PBEsol+U run on LaYAl2O6 (I-42m) finished: theoretical E_g^dir = 3.606 eV
PBE run on hexagonal CdS (remark: doubtful) finished: average ε_∞ = 6.168; vs measured: electronic permittivity = 5.3 (hexagonal, 298 K)
PBEsol run on NbVO4 (Cmmm) (remark: not the ground state; doubtful) finished: electronic density of states near the Fermi level (within about 0.4 eV) = 0.671 states/eV per atom
PBEsol run on TiNi austenite finished: ρ_calc = 6.770 g/cm³, mean nearest-neighbour distance = 2.570 Å, length of lattice vector a = 2.968 Å, average nearest-neighbor distance at the 8-coordinate Ni site = 2.570 Å; vs measured: density = 6.45 g/cm³ (high-temperature phase, Nitinol, near-equiatomic), a = 3.02 Å (CsCl type)